Task: estimate the DFT (PBE) result for KInSnS4 (potassium indium tin sulfide) [P21/m, No. 11].
Answer: density 3.44 g/cm³, energy above competing phases -24 meV/atom and cohesive energy 3.39 eV/atom
When KInSnS4 (hexagonal) is measured, the density is 3.249 g/cm³ (calculated from X-ray cell).

Task: estimate the r2SCAN+U result for Eu2PI2 [P-3m1, No. 164].
Answer: energy of the trivalent state above the divalent one 0.37 eV per ion and shrinkage in volume from the divalent to the trivalent state 11.0 %

Task: estimate the DFT (PBE) result for SmCuTeSe [P21/c, No. 14] (remark: 4f moments left out).
Answer: net magnetic moment 0.0 μB/atom

Q: What does r2SCAN meta-GGA give for Ag(NO2)2 [C2/m]?
A: The volume is 15 Å³/atom.

Q: What does r2SCAN+U give for FeInF6 (iron indium fluoride) [R-3, No. 148]?
A: The theoretical least direct gap is 3.90 eV.

Q: What does r2SCAN meta-GGA give for Ra2MgMoO6 [P63mc]?
A: The formation energy is -2.8 eV/atom.

Q: What does r2SCAN meta-GGA give for CrTaO4 (chromium tantalum oxide) [I41md, No. 109]?
A: The formation energy is -2.8 eV/atom.

Q: What does r2SCAN meta-GGA give for intermetallic Mn6FeIr3 [I41md, No. 109]?
A: The formation energy is -0.3 eV/atom.

Task: estimate the BEEF-vdW result for L12 HfPt3 [Pm-3m, No. 221].
Answer: net magnetic moment 0.0 μB/atom

Q: What does r2SCAN+U give for FeSbO4 [P2/c, No. 13]?
A: The shear modulus is 97.9 GPa and the Young's modulus is 252 GPa.

Q: What does r2SCAN meta-GGA give for CoBe3B2 (cobalt beryllium boride) [P6/mmm, No. 191]?
A: The net magnetic moment is 0.1 μB/atom.

Task: estimate the r2SCAN meta-GGA result for LuTi4C5 (lutetium titanium carbide) [R-3m, No. 166].
Answer: volume 11 Å³/atom

Q: What does r2SCAN+rVV10 give for SrCa2P2 (strontium calcium phosphide) [P-3m1, No. 164]?
A: The formation energy is -1.4 eV/atom.

Task: estimate the DFT (PBE) result for LiZn2AlS4 (lithium zinc aluminum sulfide) [Pmn21, No. 31].
Answer: volume 20 Å³/atom

Q: What does r2SCAN+rVV10 give for Cs2AgScCl6 (cesium silver scandium chloride) [Fm-3m, No. 225]?
A: The formation energy is -2.2 eV/atom.

Q: What does r2SCAN+rVV10 give for Y2ScH3Te3 [P63/mmc, No. 194]?
A: The shear modulus is 57 GPa and the Young's modulus is 137 GPa.

Q: What does DFT (PBE) give for K2(BH4)H [R3m]?
A: The density is 1.26 g/cm³, the energy above competing phases is 20 meV/atom and the cohesive energy is 2.75 eV/atom.

Q: What does r2SCAN+U give for CsMnF4 (cesium manganese fluoride) [P4/n, No. 85]?
A: The formation energy is -3.0 eV/atom.

Task: estimate the r2SCAN meta-GGA result for LaAg3Fe4O12 (lanthanum silver iron oxide) [Im-3, No. 204].
Answer: largest atomic moment 3.76 μB, magnetisation 0.00 T and lead of parallel spins over the best other order -52.4 meV per magnetic atom

Task: estimate the r2SCAN+rVV10 result for Cs3AuBr2 (cesium gold bromide) [Immm, No. 71].
Answer: volume 47 Å³/atom

Task: estimate the HSE06 hybrid DFT result for ZnWO4 (zinc tungsten oxide) [P3121, No. 152].
Answer: theoretical band gap 6.4 eV

Task: estimate the HSE06 hybrid DFT result for B9O [C2/m, No. 12].
Answer: theoretical least direct gap 2.78 eV

Task: estimate the r2SCAN meta-GGA result for lawrencite (FeCl2).
Answer: formation energy -1.1 eV/atom
In the lab, FeCl2 (R-3m) shows a formation enthalpy of -342.3 kJ/mol (298 K).

Task: estimate the r2SCAN meta-GGA result for RbCu3O2 [C2/c].
Answer: electronic permittivity by r2SCAN 4.17

Q: What does r2SCAN+U give for Cs2ZnFeO4 [I-4]?
A: The largest atomic moment is 3.24 μB, the magnetisation is 0.32 T, the size of the spin polarisation at Fermi level is 100 % and the lead of parallel spins over the best other order is 4 meV per magnetic atom.

Task: estimate the r2SCAN+rVV10 result for PbSnSeS [Pmc21, No. 26].
Answer: formation energy -0.6 eV/atom

Task: estimate the r2SCAN+rVV10 result for CaTh2I6 (calcium thorium iodide) [C2/m, No. 12].
Answer: volume 39 Å³/atom

Q: What does HSEsol give for Li2HgCl4 [I-42m]?
A: The net magnetic moment is 0.0 μB/atom.

Q: What does r2SCAN meta-GGA give for MnFeO3 [R3]?
A: The density is 5.32 g/cm³, the energy above competing phases is 21 meV/atom and the cohesive energy is 5.14 eV/atom.
Experiment gives MnFeO3 (bixbyite, Ia-3) a density of 4.945 g/cm³.

Task: estimate the r2SCAN meta-GGA result for Sc3Fe4AlGe (scandium iron aluminum germanide) [I212121, No. 24].
Answer: largest atomic moment 2.62 μB, magnetisation 0.58 T, size of the spin polarisation at Fermi level 21 % and lead of parallel spins over the best other order 32 meV per magnetic atom

Task: estimate the r2SCAN meta-GGA result for intermetallic TiTaCo4Al2 [P4/mmm, No. 123].
Answer: density 8.53 g/cm³, cohesive energy 5.39 eV/atom and states at Fermi level 0.335 per eV per atom

Task: estimate the r2SCAN meta-GGA result for intermetallic Gd12Ru2Cu3Ag2 [Imm2, No. 44] (remark: the magnetic order is undecided).
Answer: net magnetic moment 4.8 μB/atom